Computed values

Calculations on C14H6Cl2CuN2O8 (P-1) with r²SCAN+rVV10 yield an electrons per atom (filled shells, Cu 3d) of 9.2, a band centre from the valence band top (filled shells, Cu 3d) of -2.20 eV, an electrons per atom (filled shells, C 2p) of 2.5, a band centre from the valence band top (filled shells, C 2p) of -5.19 eV, an electrons per atom (filled shells, O 2p) of 4.5 and a band centre from the valence band top (filled shells, O 2p) of -4.03 eV. With r2SCAN, we obtain for La<sub>5</sub>ScAg<sub>4</sub> (P4/mmm) an electrons per atom (filled shells, La 5d) of 2.3, a band centre from the Fermi level (filled shells, La 5d) of -1.49 eV, an electrons per atom (filled shells, La 4f) of 0.1, a band centre from the Fermi level (filled shells, La 4f) of -1.29 eV, an electrons per atom (filled shells, Sc 3d) of 1.6 and a band centre from the Fermi level (filled shells, Sc 3d) of -0.74 eV. With r2SCAN, we obtain for VMnIrGa (I-4m2) an electrons per atom (filled shells, V 3d) of 3.9, a band centre from the Fermi level (filled shells, V 3d) of -2.12 eV, an electrons per atom (filled shells, Mn 3d) of 5.7, a band centre from the Fermi level (filled shells, Mn 3d) of -2.78 eV, an electrons per atom (filled shells, Ir 5d) of 8.0 and a band centre from the Fermi level (filled shells, Ir 5d) of -3.46 eV. Calculations on C<sub>16</sub>H<sub>38</sub>Cl<sub>2</sub>CuN<sub>6</sub>O<sub>8</sub> (P-1) with r²SCAN+rVV10 yield an electrons per atom (filled shells, N 2p) of 3.5, a band centre from the valence band top (filled shells, N 2p) of -5.54 eV, an electrons per atom (filled shells, H 1s) of 0.7, a band centre from the valence band top (filled shells, H 1s) of -5.71 eV, an electrons per atom (filled shells, Cu 3d) of 9.4 and a band centre from the valence band top (filled shells, Cu 3d) of -2.55 eV.